Simulation summary

transition-state theory on ωB97M-V//r2SCAN+rVV10 run on amorphous SiO₂ with 4.1 OH/nm², reaction [C2H3O2]* + MoO2Br2 → Br* + [C2H3O2]MoO2Br at a full inhibitor layer of acetic acid (bound by AcOH + OH* → C2H3O2* + H2O; 3.4 per nm²), less one molecule per cell,, 1.45 nm² supercell, gas pressure 10 Pa (remark: not checked against measurements; one patch of a glass that a learned potential made; the slab has a lower form; with estimated vibrations) finished: lg(r_net / s⁻¹) per site, competing pathways excluded, T = 250 °C = -10.7, lg(r_net / s⁻¹) per site, competing pathways excluded, T = 400 °C = -8.5, lg(r_net / s⁻¹) per site, competing pathways excluded, T = 550 °C = -7.1
transition-state theory on r2SCAN+rVV10 run on clean tungsten (110) surface, reaction [C6H13S]* + HfCl4 → Cl* + [C6H13S]HfCl3 at a full inhibitor layer of hexanethiol (bound by HexSH → C6H13S* + ½ H2; 6.1 per nm²), 1.48 nm² supercell, gas pressure 10 Pa (remark: not checked against measurements; a higher saddle may lie on the way; an unconfirmed saddle; with estimated vibrations) finished: lg(r_net / s⁻¹) per site, competing pathways excluded, T = 150 °C = -25.1, lg(r_net / s⁻¹) per site, competing pathways excluded, T = 250 °C = -20.5, lg(r_net / s⁻¹) per site, competing pathways excluded, T = 350 °C = -17.3